| crystal | space group | theory | shear modulus μ [GPa] | Young's modulus [GPa] |
|---|---|---|---|---|
| Y3ThGe3 | R3c, rhombohedral | r2SCAN | 38 | 98 |
| Ba4PoO6 | R-3c, rhombohedral | r2SCAN | 34 | 88 |
| Pt2Sc2O7 | C2/c, monoclinic | r2SCAN | 57 | 152 |
| BeBCN3 | C222_1, orthorhombic | r2SCAN | 341 | 774 |
| Nd2Os3B5 | C2, monoclinic | r2SCAN | 86 | 222 |
| Sc31As10S30 | P1, triclinic | r2SCAN+rVV10 | 51 | 125 |
| LiSrSb | Pnma, orthorhombic | r2SCAN | 28 | 66 |
| Sr2Fe2GeO7 | P2_1, monoclinic | r2SCAN+U | 36 | 94 |
| CaFeCoSi2 | I-4m2, tetragonal | r2SCAN | 74 | 179 |
| magnesium niobate | C2/m, monoclinic | PBEsol | 47 | 123 |
| KZr2V3O12 | R-3c | r2SCAN | 36 | 94 |
| Ca7AgCu6O12Cl4 | P1 | r2SCAN+rVV10 | 43 | 111 |
| Ti2WNi | Fm-3m, cubic | PBEsol | 85 | 221 |
| HoRh2P2 | I4/mmm | r2SCAN | 81 | 213 |
| Mo2ReIr2B3 | P3m1, trigonal | r2SCAN | 83 | 229 |
| 2H-barium manganite | P6_3/mmc, hexagonal | r2SCAN | 29 | 78 |
| NiPtO3 | P2_1/c, monoclinic | r2SCAN+U | 97 | 253 |
| silver indium telluride | I-42d, tetragonal | r2SCAN+rVV10 | 14 | 37 |
| LuTa3O9 | Pmc2_1, orthorhombic | r2SCAN | 81 | 201 |
| MgSc7In8Te16 | C2/m, monoclinic | r2SCAN+rVV10 | 25 | 62 |
| Zr6C5As2 | P-3m1, trigonal | r2SCAN | 122 | 302 |
| KCuIn2S4 | I-42m, tetragonal | r2SCAN+rVV10 | 9.1 | 25.8 |
| CuMg13HfTaMo4N20 | P2_1, monoclinic | r2SCAN | 54 | 141 |
| Y2PtSb2 | R3m, rhombohedral | r2SCAN | 42 | 107 |
| Zn3Ga10GeAs14 | C2, monoclinic | r2SCAN | 35 | 91 |
| orthorhombic lead(II) oxide | - | r2SCAN | 11 | 28 |
| Mg4ZrS5 | P6_3/mmc, hexagonal | r2SCAN | 62 | 151 |
| Si33C31 | P-43m, cubic | r2SCAN | 193 | 448 |
| Mg7Al22O40 | C2, monoclinic | r2SCAN | 106 | 268 |
| ordered WTe1.5Se0.5 | P3m1, trigonal | r2SCAN+rVV10 | 34 | 81 |
| Ni2Pb3Bi4 | Pmn2_1, orthorhombic | r2SCAN | 8 | 22 |
| Nb2Fe3Al | P63/mmc | r2SCAN | 90 | 228 |